Calculated properties

crystal & symmetry & case & functional & remark & result \\
\hline
La6BiO12 & R-3 & - & BEEF-vdW & doubtful: it includes the strain energy of another functional's geometry & ΔH_f -3.00 eV atom⁻¹ \\
fluorite-type PtAl2 & Fm-3m & uniaxial [001] strain of -3.6% & DFT (LDA) & - & softest optical mode frequency at q = 0 (negative if unstable) 244.7 cm^-1 \\
GaB2N2P & I-4m2 & +1.2% biaxial strain parallel to (001) & DFT-PBEsol & - & softest optical mode frequency at q = 0 (negative if unstable) 219.2 cm^-1; lattice thermal conductivity (κ_xx + κ_yy + κ_zz)/3 at room temperature 30.56 W m⁻¹ K⁻¹; κ_L perpendicular to c at room temperature 36.04 W m⁻¹ K⁻¹; mean κ_lat of the monoisotopic crystal at room temperature 31.95 W m⁻¹ K⁻¹ \\
Be3HgTe4 & P-43m & -3% biaxial strain parallel to (110) & DFT-PBEsol & - & computed smallest valence-to-conduction band gap at the same k-point 0.714 eV \\
Ga2PN & P4/mmm & -2.4% biaxial strain parallel to (001) & OFR2 & - & mean atomic volume 12.8 Å³ per atom \\
Ti2PdAu & Fm-3m & - & PET-OMat-S (machine-learned potential) & - & softest optical mode frequency at q = 0 (negative if unstable) 35.14 cm^-1 \\
Cu8SnSi & P4/m & - & r2SCAN+SOC & - & mean atomic volume 12.5 Å³ per atom \\
Rb2CP2 & C2/m & - & DFT-PBEsol & - & low-frequency dielectric constant 7.3 \\
In3Ga2Sb5 & R3m & - & DFT-PBEsol & - & ΔH_f -0.07 eV atom⁻¹ \\
SrPd2SnP & I4mm & - & DFT-PBEsol & - & mean atomic volume 20.1 Å³ per atom \\
MgHfIrAl & F-43m & - & PET-MAD-S 1.6 (machine-learned potential) & - & mean atomic volume 16.4 Å³ per atom \\
Ag4Co & I4/m & - & DFT-PBEsol & - & near-Fermi-level density of states (DOS, window half-width ≈ 0.2 eV) 0.780 states/eV per atom; spin polarization near the Fermi level -62.94 %; maximum spin magnetic moment on a single atom 1.707 μ_B \\
Hf2V3Co & R-3m & - & DFT-HSE06 & without LO-TO splitting & highest optical phonon frequency at Γ 333 cm^-1 \\
ScGaAlN3 & I4mm & - & DFT-PBEsol & doubtful & low-frequency dielectric constant 62.3 \\
HgZn3SSe3 & Cm & - & DFT (LDA) & - & ΔH_f -0.51 eV atom⁻¹ \\
In2MnCdF6 & Fm-3m & - & PBEsol+DMFT & not the ground state & computed energy gap 3.66 eV \\
BSeCl & Amm2 & - & HSE06+D3 & - & computed energy gap 2.92 eV \\
Zr2Ir3Ga2 & R-3m & - & DFT-PBEsol & without LO-TO splitting & highest optical phonon frequency at Γ 228 cm^-1 \\
Cd6SeTe5 & P-4m2 & - & DFT-PBEsol & - & ΔH_f -0.40 eV atom⁻¹ \\
MoNi3 & Pmmm & - & rSCAN & - & ΔH_f 0.03 eV atom⁻¹ \\
Sr2ZrPbO6 & Pm & - & r2SCANh & - & computed smallest valence-to-conduction band gap at the same k-point 3.234 eV \\
Au2B & P6_3/mmc & constrained to the Pt2B lattice & DFT (LDA) & - & near-Fermi-level density of states (DOS, window half-width ≈ 0.2 eV) 0.299 states/eV per atom \\
Ca2Mg3InZn4 & C222 & - & DFT-PBEsol & - & ΔH_f -0.20 eV atom⁻¹ \\
Al3InPAs3 & Cm & - & AM05 & doubtful: it includes the strain energy of another functional's geometry & ΔH_f -0.16 eV atom⁻¹ \\
trigonal Ti2C & R-3m & - & PET-OMAD-S (machine-learned potential) & - & mean atomic volume 12.9 Å³ per atom \\
LaCoAl5 & P4/mmm & - & DFT-r2SCAN & without LO-TO splitting & highest optical phonon frequency at Γ 385 cm^-1 \\
AlB4N5 & R3m & - & DFT-r2SCAN & - & CBM effective mass 0.48 m_0 \\
KAuS & Pnma & - & DFT-r2SCAN & - & a-axis lattice constant 10.42 angstrom; length of lattice vector b 6.077 angstrom; c 5.884 angstrom; ρ_calc 4.780 g/cm^3; average distance from each atom to its closest neighbor 2.600 angstrom \\
Ti3MoIr2 & Cmmm & - & DFT (LDA) & doubtful: it includes the strain energy of another functional's geometry & ΔH_f -0.72 eV atom⁻¹ \\
Fr2Cu2TiTe4 & C222 & - & DFT-r2SCAN & - & mean electronic dielectric constant ε_∞ 6.534; long-wavelength index of refraction (isotropic average) 2.556 \\
AgNi5 & Pmmm & - & DFT-PBEsol & - & bulk modulus B 195 GPa \\
InGaAlBAs4 & I-4 & - & GFN1-xTB (tight binding) & - & softest optical mode frequency at q = 0 (negative if unstable) -27.15 cm^-1 \\